Simulation summary

K2TiMoO6 (Amm2) | GGA-PBEsol (remark: doubtful) | me* 1.01 m_e
NaHMn2O5 (Cm) | GGA-PBE (remark: not the ground state) | volume per atom 11.6 Å3/atom
Li6TeO6 (R-3), +3.6% biaxial strain in the (0001) plane | GGA-PBEsol | me* 0.70 m_e
petedunnite (CaZnSi2O6) (C2/c), shear strain of +2.25% between the [100] and [010] directions | PBE0@PBE | calculated E_gap 7.13 eV